crystal	symmetry	method	bulk elastic modulus [GPa]
monoclinic AgInBr₂I₂	#10	MACE-MPA-0+D3(BJ) (machine-learned potential)	18